Calculated properties

zirconium disulfide (R3̄m, #166), -1% (0001) biaxial strain
functional: HSE06+D3(BJ)
volume: 21.2 A^3/atom

BaSrCdBr₆ (Imm2, #44)
functional: HSE06
volume: 34.0 A^3/atom

Ta3N (P-6m2)
functional: HSE06
volume: 14.7 A^3/atom

Mo₂NiRh (Pmm2, #25)
functional: AM05
volume: 13.5 A^3/atom

Al₃AsSb₂ (Imm2, #44), pressurized to 3 GPa
functional: r2SCAN
volume: 26.0 A^3/atom

PbZn₃Te₄ (P4̄3m, #215)
functional: AM05+U
volume: 32.3 A^3/atom

potassium sodium niobate (Pm, #6), -2.25% (001) biaxial strain
functional: PBEsol
volume: 12.5 A^3/atom

SnSi₃ (Pmmn, #59), ε_[010] = -4.5%, uniaxial
functional: GFN1-xTB (tight binding)
volume: 23.7 A^3/atom

TaPtAl (F4̄3m, #216)
functional: MS2
volume: 18.1 A^3/atom

Pb₅Se₄Te (Immm, #71)
functional: PET-OMat-S (machine-learned potential)
volume: 31.1 A^3/atom

Ti2MoAlN2 (Imm2), at 12 GPa
functional: HISS
volume: 11.1 A^3/atom

FePtRhGe (F4̄3m, #216)
functional: HSE06
remark: doubtful
volume: 14.1 A^3/atom